Calculated properties

We ran DFT-HSE06 on A15 V3Au (space group Pm-3n) (+1.6% biaxial strain in the (110) plane, other dimensions held) and found that its average DOS within approximately ±0.2 eV of the Fermi level is 0.768 states/eV per atom, its elastic strain energy is 10.80 meV/atom and its direction-averaged in-plane stress σ$_{ip}$ (positive for tension) is 7.419 GPa. We ran DFT-PBEsol on tetragonal Sr$_2$CaAl$_3$ (space group #123) and found that its min. optical phonon freq. at Γ (imag. as negative) is 83.83 cm-1. We ran DFT-PBEsol on rhombohedral TlNbO$_3$ (space group #160) and found that its V/N is 13.5 Å^3/atom. When beta-BaHfP$_2$O$_8$ (+1.5% biaxial strain in the (0001) plane, other dimensions held) is calculated with r²SCAN+rVV10, the theoretical lowest direct bandgap is 5.032 eV.